Simulation summary

Formula; Symmetry; Case; Functional; Remark; Result; experimental value
CsCl-type AlNi; -; -; RPBE; -; length of lattice vector a 2.9167 Å; a = 2.88 Å (CsCl type, 298 K)
polar orthorhombic (Pca21) Hf0.5Zr0.5O2 with Ce on 12.5% of the cation sites; -; stress-free, one quasi-random Hf14Zr14Ce4O64 cell; r²SCAN; -; "unit-cell dimension a 5.305 Å; lattice constant b 5.105 Å; unit-cell dimension along the c axis 5.137 Å"; -
polar orthorhombic (Pca21) HfO2 with N on 9.38% of the anion sites and compensating vacancies on 4.69% of the O sites; -; stress-free, Hf32O55N6 cell; DFT-LDA; not checked against measurements; "unit-cell dimension a 5.154 Å; lattice constant b 4.987 Å; unit-cell dimension along the c axis 5.041 Å"; -
bcc Cs; -; -; GGA-PBEsol; -; length of lattice vector a 6.009 Å; a = 6.06 Å (bcc)
wurtzite AlN with B on 12.5% of the cation sites and La on 12.5% of the cation sites; -; stress-free, one quasi-random Al36B6La6N48 cell; GGA-PBEsol; not checked against measurements; "unit-cell dimension a 3.206 Å; unit-cell dimension along the c axis 5.045 Å"; -
anatase cell of 8 TiO2 units with 2 La and 1 Mo occupying Ti positions; -; lowest arrangement found, stress-free, space group P1, the ideal anatase cell's axes a ≤ b; DFT-LDA; "not checked against measurements; the anatase cell is probably only metastable; the anatase cell is partly reconstructed"; "length of lattice vector a 3.758 Å; lattice parameter b 3.851 Å; length of lattice vector c 10.769 Å; volume per f.u. 38.29 Å³; max. cell-angle deviation from 90° 10.0 deg"; -
polar o-phase of Hf0.5Zr0.5O2 (Pca2₁); -; (111) film at +1% biaxial strain, one quasi-random Hf16Zr16O64 cell; r2SCAN+rVV10; not checked against measurements; "unit-cell dimension a 5.274 Å; lattice constant b 5.061 Å; unit-cell dimension along the c axis 5.080 Å"; -
Lu-substituted wurtzite AlN (8.33% cation-site substitution); -; (0001) film at +3% biaxial strain, one quasi-random Al44Lu4N48 cell; DFT-LDA; not checked against measurements; "unit-cell dimension a 3.234 Å; unit-cell dimension along the c axis 4.849 Å"; -
La-substituted wurtzite GaN (8.33% cation-site substitution); -; (0001) film at +3% biaxial strain, one quasi-random Ga44La4N48 cell; r2SCAN+rVV10; not checked against measurements; "unit-cell dimension a 3.346 Å; unit-cell dimension along the c axis 5.155 Å"; -
Lu-doped layered hexagonal AlN (33.3% of cation sites, layers held flat); -; clamped to the wurtzite phase's (0001) plane at +1% biaxial strain, one quasi-random Al32Lu16N48 cell; r2SCAN+rVV10; not checked against measurements; "unit-cell dimension a 3.344 Å; unit-cell dimension along the c axis 4.633 Å"; -
cation-deficient wurtzite AlN with 4.17% of cation sites vacant to compensate Si on 12.5% of cation sites; -; stress-free, one quasi-random Al40Si6N48 cell; GGA-PBEsol; not checked against measurements; "unit-cell dimension a 3.097 Å; unit-cell dimension along the c axis 4.955 Å"; -
wurtzite GaN with B on 8.33% of the cation sites; -; (0001) film at -1% biaxial strain, one quasi-random Ga44B4N48 cell; r²SCAN; not checked against measurements; "unit-cell dimension a 3.100 Å; unit-cell dimension along the c axis 5.128 Å"; -
B-doped layered hexagonal AlN (4.17% of cation sites, layers held flat); -; clamped to the wurtzite phase's (0001) plane at 0% biaxial strain, one quasi-random Al46B2N48 cell; GGA-PBEsol; not checked against measurements; "unit-cell dimension a 3.091 Å; unit-cell dimension along the c axis 4.484 Å"; -
polar orthorhombic (Pca21) Hf0.5Zr0.5O2 with La on 6.25% of the cation sites and compensating vacancies on 1.56% of the O sites; -; (111) film at -2% biaxial strain, one quasi-random Hf15Zr15La2O63 cell; r²SCAN; not checked against measurements; "unit-cell dimension a 5.250 Å; lattice constant b 5.055 Å; unit-cell dimension along the c axis 5.112 Å"; -
perovskite-type CaTiO3 in which hafnium replaces 5 of the titanium atoms in 8 formula units; -; one quasi-random cell, stress-free, space group P1, pseudocubic axes a ≤ b ≤ c; r2SCAN+rVV10; not checked against measurements; "length of lattice vector a 3.915 Å; lattice parameter b 3.917 Å; length of lattice vector c 3.929 Å; volume per f.u. 60.23 Å³; average inter-octahedral bond angle at the shared anions 148.6 deg; max. cell-angle deviation from 90° 1.7 deg"; -
RP Sr2ZrO4; -; stress-free, space group P42/ncm, the ideal Ruddlesden-Popper cell's axes a ≤ b; r2SCAN+rVV10; -; "length of lattice vector a 4.140 Å; lattice parameter b 4.140 Å; length of lattice vector c 12.509 Å; volume per f.u. 107.20 Å³"; -
B1-phase Al0.67Sc0.33N with B occupying 8.33% of cation sites; -; stress-free, one quasi-random Al28Sc16B4N48 cell; DFT-LDA; not checked against measurements; unit-cell dimension a 4.189 Å; -
wurtzite Al0.75Sc0.25N with P on 8.33% of the anion sites; -; stress-free, one quasi-random Al36Sc12P4N44 cell; HSE; not checked against measurements; "unit-cell dimension a 3.291 Å; unit-cell dimension along the c axis 5.036 Å"; -
ZB Al0.75Sc0.25N containing germanium dopants on 6.25% of cation sites and compensating cation vacancies at a site fraction of 2.08%; -; stress-free, one quasi-random Al32Sc12Ge3N48 cell; r2SCAN+rVV10; not checked against measurements; unit-cell dimension a 4.500 Å; -
Be3Nb; R-3m; -; r²SCAN; -; "lattice parameter a (hexagonal setting) 4.563 Å; lattice parameter c (hexagonal setting) 20.998 Å"; -
wurtzite InN; P63mc; -; GGA-PBEsol; -; "length of lattice vector a 3.538 Å; length of lattice vector c 5.716 Å"; a = 3.545 Å (300 K)
B-substituted wurtzite GaN (16.7% cation-site substitution); -; (0001) film at +3% biaxial strain, one quasi-random Ga40B8N48 cell; r2SCAN+rVV10; not checked against measurements; "unit-cell dimension a 3.162 Å; unit-cell dimension along the c axis 4.949 Å"; -
polar orthorhombic (Pca21) Hf0.5Zr0.5O2 with Pb on 3.12% of the cation sites and compensating vacancies on 1.56% of the O sites; -; stress-free, one quasi-random Zr16Hf15PbO63 cell; r²SCAN; not checked against measurements; "unit-cell dimension a 5.283 Å; lattice constant b 5.049 Å; unit-cell dimension along the c axis 5.097 Å"; -
polar orthorhombic (Pca21) ZrO2 with Ti on 6.25% of the cation sites; -; (001) film at -3% biaxial strain, one quasi-random Zr30Ti2O64 cell; DFT-LDA; not checked against measurements; "unit-cell dimension a 5.045 Å; lattice constant b 4.845 Å; unit-cell dimension along the c axis 5.126 Å"; -